DFT results

When the etch step (*Si)(*SiH)2SiH + HF(g) + HF(g) → (*Si)(*SiH)2SiF + HF(g) + H2(g) (HF replacing H, with a second HF as the proton's relay) on H-terminated Si(110) (one H per surface Si atom) (1.25 nm² slab model) is calculated with r2SCAN+rVV10 (remark: this method missed its lab check on barriers), the activation energy Ea with respect to the adsorbed reactant state is 1.27 eV, the barrier height relative to the separated reactants is 0.72 eV and the Ea,rev (from adsorbed products) is 2.08 eV.
We ran HSE06-D3(BJ)//r2SCAN+rVV10 on the reaction GeCl4 → GeCl3* + Cl* on dehydrated surface of amorphous SiO2 bearing strained, exposed Si centers and 1.4 free OH groups per square nanometer (slab cell with a surface area of 1.45 nm²) (remark: r2SCAN+rVV10 missed its lab check on barriers; one patch of a glass that a learned potential made; the slab has a lower form) and found that its reaction barrier from the adsorbed state is 0.62 eV and its TS energy relative to separated reactants is -0.10 eV.
When the reaction H* + H* → H2(g) (recombinative desorption) at two neighbouring rebonded atoms at a step's foot (Si-H and Ge-H) on stepped H-covered Si(001)-(2×1) with SB steps of the rebonded type (lateral cell area of 4.73 nm²) is calculated with HSE06-D3(BJ)//r2SCAN+rVV10 (remark: r2SCAN+rVV10 missed its lab check on barriers), the forward activation energy is 1.99 eV, the Ea,rev (from adsorbed products) is 0.02 eV and the overall barrier height, largest energy difference between any state and a later, higher one, counting desorption is 2.04 eV.
We ran rev-vdW-DF2//r2SCAN+rVV10 on the etch step (*N)2(*NH)Si(NH2) + FNO(g) → (*N)2(*NH)SiF + NH2(NO)(g) (FNO replacing NH2) on β-phase Si3N4(0001) with mixed surface termination, 6.0 NH2 plus 6.0 NH per nm² (A = 1.50 nm² per surface cell) (remark: r2SCAN+rVV10 missed its lab check on barriers; a lower path may exist) and found that its energy barrier from the adsorbed state is 0.81 eV, its TS energy relative to separated reactants is 0.40 eV and its reverse activation barrier relative to the adsorbed products is 2.34 eV.
We ran r2SCAN+rVV10 on the reaction O-H* + HfCp(NMe2)3 → O-Hf(C5H5)(NMe2)2* + HNMe2 (first ligand exchange) on hydroxylated monoclinic HfO2(-111) with 2.3 terminal and 2.3 bridging OH/nm² (lateral cell area of 1.31 nm²) (remark: this method missed its lab check on barriers; a barrierless path may exist; a higher saddle may lie on the way; a lower path may exist) and found that its energy barrier measured from the adsorbed state is 0.03 eV and its transition state energy with respect to the isolated reactants is -1.30 eV.
We ran r2SCAN on r2SCAN+rVV10 geometries on the reaction Si-O + CH3OH → Si-OCH3 + H-O of one molecule with one Si-O bond in organosilicate glass (SiCOH) with CH3/Si = 2/3 (Si27C18O45H54 model) (bond with min. ETS among those tested) (remark: barely checked against measurements; the glass is a bond-switching model; probably about 0.2 eV too low, to judge by coupled cluster on molecules) and found that its activation barrier ΔE‡ referenced to the molecule's most stable precursor state at the bond is 1.27 eV.